Simulation summary

r2SCAN+D3(BJ) gives HfSe2Cl2 in P-1 a lowest ω_opt(Γ) (< 0 if imaginary) of 67.09 cm⁻¹. HSE predicts that NaCaAt3 in P63/mmc (at 2 GPa) has a calculated E_g^dir of 2.341 eV. r²SCAN predicts that CaBi2S4 in Cmcm has a V/N of 25 Å^3/atom. r²SCAN predicts that Ta3Mo2WB6 in C2 has a V/N of 11 Å^3/atom.